| compound | case | functional | calculated widest gap near the Fermi level [eV] | calculated gap between filled and empty levels [eV] |
|---|---|---|---|---|
| SnGeSe₄ | 2D form | DFT (PBE) | 0.266 | 0.266 |